Calculated properties

At the PBEsol level, Cd4ZnS5 in I-4m2 shows an electron effective mass of 0.12 electron masses.
According to PBEsol, RbTaF3 in Pm-3m (remark: doubtful: the cells may be in different spin or electronic states, so their differences needn't come from the stated change) has a computed band gap of 0.00 eV.
According to MACE-MPA-0+D3(BJ) (machine-learned potential), ordered Sr0.75Ba0.25S in P4/mmm has an elastic constant C44 of 24.02 GPa, a Poisson's ratio (Hill average) of 0.232, a longitudinal speed of sound in a polycrystal of 4.854 km/s, a transverse speed of sound in a polycrystal of 2.869 km/s and an elastic Debye temperature of 309.9 K.
According to r2SCAN, Hf2GaAl in Fm-3m has a density of states within about 0.2 eV of the Fermi level of 0.963 states/eV per atom and a mean Fermi velocity of 4.673 10⁵ m/s.
According to HSE06, Cu5InSb in P4/mmm has a volume of 15.9 Å³ per atom.
At the EV93 level, AgCr2BiF8 in I422 shows a largest spin moment on one atom of 3.695 μB.
According to HSE06, GaSc2Au in Fm-3m has a density of states within about 0.2 eV of the Fermi level of 0.440 states/eV per atom.
At the HSE12 level, Pt2Pd2Mg in Immm shows a computed band gap of 0.00 eV.
At the SevenNet-l3i5 (machine-learned potential) level, In4NAs3 in Pmm2 shows a highest zone-centre vibration of the computed cell of 376.6 cm⁻¹.
According to RPA@r²SCAN, SrZn2GaSi in I4mm (remark: doubtful: it includes the strain energy of another functional's geometry) has a formation energy of -0.35 eV per atom.
According to HSE06, MgHgTe2 in Pmn21 has a lattice constant a of 4.620 Å, a lattice constant b of 9.187 Å, a lattice constant c of 6.509 Å, a density of 5.772 g/cm³, a mean distance to the nearest neighbour of 2.809 Å and a shortest distance from Hg to its first shell of neighbours of 2.836 Å.
At the LDA level, Ar in Pm-3n (pressurized to 1.5 GPa) (remark: without LO-TO splitting) shows a highest zone-center phonon of 208 cm⁻¹.
At the PBEsol level, BaSrAg2Ga6 in Amm2 shows a formation energy of -0.40 eV per atom.
At the HSE06 level, SrCaPtZn in F-43m shows a density of states within about 0.2 eV of the Fermi level of 0.627 states/eV per atom and a mean Fermi velocity of 7.036 10⁵ m/s.
At the HSE06 level, ordered GaAs0.25Sb0.75 in Pmm2 shows a computed band gap of 0.61 eV. In the lab, GaAs0.25Sb0.75 (alloy, F-43m) shows a band gap of 0.68 eV (polycrystal, 300 K, optical).
According to r2SCAN, YZr2N3 in I4/mmm has a phonon-limited resistivity at 300 K of 23.0 μΩ cm.